Simulation summary

amorphous Si3N4 film surface with NH2 and NH site densities of 4.3 and 4.3 nm⁻², respectively, reaction [C11H19O2]* + Ru(EtCp)2 → EtCp* + [C11H19O2]Ru(EtCp) (Ru(EtCp)2 = bis(ethylcyclopentadienyl)ruthenium) at a full inhibitor layer of 2,2,6,6-tetramethyl-3,5-heptanedione (enol) (bound by Hthd + NH2* → C11H19O2* + NH3; 1.7 per nm²), less one molecule per cell,, 1.16 nm² cell, gas at 10 Pa; transition-state theory on optB88-vdW//r²SCAN+rVV10 (remark: not checked against measurements; crowded by its periodic images; from a constrained structure, not a true saddle; its edge-sharing tetrahedra may be unusually reactive; one patch of a glass that a learned potential made; the reference layer relaxed to a lower form; the slab has a lower form; with estimated vibrations); log10 of the rate constant of the reaction from the adsorbed state in s⁻¹ (250 °C): -56.4
bare Mo(110) slab, reaction [C6H17N2Si]* + MoO2(acac)2 → acac* + [C6H17N2Si]MoO2(acac)* (MoO2(acac)2 = bis(acetylacetonato)dioxomolybdenum) at a full inhibitor layer of bis(dimethylamino)dimethylsilane (bound by SiMe2(NMe2)2 → SiC6H17N2* + ½ H2; 2.0 per nm²), 1.54 nm² cell, gas at 10 Pa; transition-state theory on optB88-vdW//r²SCAN+rVV10 (remark: not checked against measurements; from a constrained structure, not a true saddle; the adsorbed precursor is ionized, so this holds only at about one per cell; with estimated vibrations); log10 of the rate constant of the reaction from the adsorbed state in s⁻¹ (250 °C): -27.2